r2SCAN meta-GGA run on monoclinic HfO₂ (No. 14), F_{O}–Vac_{O} pair, on the O site with 4 Hf neighbours at a mean 2.20 Å and the O site with 3 Hf neighbours at a mean 2.08 Å, net spin 1 μB at charge 0 and 0 μB at charge -1 (remark: such energies were too low in their lab check) finished: vertical photoionization energy for electron emission from charge state -1 = 0.66 eV